DFT results

According to HSE, RbAg2FeF8 in P-1 has a sizes of the largest moments within atomic spheres (Fe) of 4.09 μB, a sizes of the largest moments within atomic spheres (Ag) of 0.57 μB and a sizes of the largest moments within atomic spheres (F) of 0.17 μB.
According to r²SCAN, Ba2Au12Ga7 in P-3 has a states at Fermi level with spin-orbit coupling of 0.42 per eV per atom.
At the r2SCAN shifted to the HSE06 gap+SOC level, Tl4CaU3O12 in Im-3m shows a refractive index at long wavelengths of 2.27, an electronic permittivity of 5.16, a refractive index at 589 nm of 2.37, a Abbe number of 16, an onset of direct absorption at 1 per μm of 3.17 eV and a calculated onset above band gap of 0.44 eV.
According to r²SCAN, MgZn2MoN4 in I-42m has a bulk over shear modulus of 2.31, a longitudinal sound speed of 6.76 km/s, a transverse sound speed of 3.54 km/s, a mean sound speed of 3.96 km/s, a Debye temperature of 511 K and a minimum lattice thermal conductivity of 1.4 W/(m K).